DFT results

According to RPBE, Ru at the Σ7 (321)[-111] symmetric tilt grain boundary in fcc Rh (1.23 solute atoms per nm²) (remark: the same calculation in r2SCAN missed its lab check) has a segregation energy from its most stable site in bulk Rh (negative if bound) (most stable site) of -0.05 eV.